Sr₂HfTiO₆ in No. 25, under biaxial strain of +1.2% in the (001) plane; SevenNet-0 (machine-learned potential); energy relative to the unstrained structure 3.734 meV per atom; direction-averaged in-plane stress σip (positive for tension) 3.687 GPa
GeSi₄ in No. 160, -1% strain applied along the [0001] axis; Tersoff (force field); energy relative to the unstrained structure 1.070 meV per atom; applied uniaxial stress (σ > 0 for tension) -1.670 GPa
As2Se3 in C2/m, +4.5% biaxial strain in the (100) plane; LDA; energy relative to the unstrained structure 27.80 meV per atom; direction-averaged in-plane stress σip (positive for tension) 4.068 GPa
Al4PAs3 in R3m, +1.5% biaxial strain in the (0001) plane; GFN1-xTB (tight binding); energy relative to the unstrained structure 4.058 meV per atom; direction-averaged in-plane stress σip (positive for tension) 1.947 GPa
MoSTe in No. 164, under biaxial strain of +1.5% in the (0001) plane; PBE+D3(BJ); energy relative to the unstrained structure 5.606 meV per atom; direction-averaged in-plane stress σip (positive for tension) 2.969 GPa
CdSb in No. 61, ε_biax = +1.5% in the (001) plane, all other strains zero; vdW-DF-C09; energy relative to the unstrained structure 4.207 meV per atom; direction-averaged in-plane stress σip (positive for tension) 1.529 GPa
Ba₂ZrTiO₆ in No. 25, under +1.5% shear between [001] and [100]; rigid-ion Morse (force field) (remark: doubtful); energy relative to the unstrained structure 0.956 meV per atom; shear stress τ 1.471 GPa
KCu2TaSe4 in Ama2, -2% biaxial strain in the (010) plane; r2SCAN; energy relative to the unstrained structure 4.004 meV per atom; direction-averaged in-plane stress σip (positive for tension) -1.212 GPa
InGaP₂ in No. 156, under biaxial strain of +1.2% in the (0001) plane; GFN1-xTB (tight binding); energy relative to the unstrained structure 2.982 meV per atom; direction-averaged in-plane stress σip (positive for tension) 1.640 GPa
AgAlSSe in No. 160, ε_biax = +3% in the (0001) plane, all other strains zero; r2SCAN+D3(BJ); energy relative to the unstrained structure 15.27 meV per atom; direction-averaged in-plane stress σip (positive for tension) 3.327 GPa
AgAsO₃ in No. 15, under +5.4% shear between [100] and [010]; PBE; energy relative to the unstrained structure 1.070 meV per atom; shear stress τ 0.401 GPa
hexagonal close-packed Ru, under biaxial strain of -1.5% in the (101̄0) plane; PET-OMAD-S (machine-learned potential); energy relative to the unstrained structure 13.60 meV per atom; direction-averaged in-plane stress σip (positive for tension) -11.29 GPa